compound  space group  functional  remark  result
Pu$_{3}$PdCs$_{2}$O$_{12}$  C2/m, No. 12  r²SCAN  -  site-projected magnetic moment of Pd 0.41 μ_B
Zr$_{4}$CN$_{3}$  Pm$\bar{3}$m, No. 221  r²SCAN  metallic, and in good metals electrons carry most of the heat  Pugh ratio (K/G) 1.50; longitudinal speed of sound 8.28 km s⁻¹; speed of sound (transverse waves) 4.92 km s⁻¹; Debye velocity 5.45 km s⁻¹; Debye temperature (Θ$_{D}$) 703 K; lower limit of lattice thermal conductivity 1.9 W/m-K
NiLi$_{4}$SeO$_{6}$  C2, No. 5  HSE06  -  theoretical minimum direct band gap 3.96 eV
AuSr$_{2}$GeSi$_{2}$  Fmmm, No. 69  r²SCAN  -  450 nm reflectance 45 %; 550 nm reflectance 42 %; 633 nm reflectance 40 %; 650 nm reflectance 40 %